DFT results

Crystal & Space group & Theory & Electrons per atom (filled shells, Dy 5d) & Band centre from the Fermi level (filled shells, Dy 5d) [eV] & Electrons per atom (filled shells, Pt 5d) & Band centre from the Fermi level (filled shells, Pt 5d) [eV] & Electrons per atom (filled shells, Si 3p) & Band centre from the Fermi level (filled shells, Si 3p) [eV] \\
\hline
DyPt2Si2 & I4/mmm & r2SCAN & 2.2 & -3.09 & 9.0 & -4.38 & 2.9 & -4.50 \\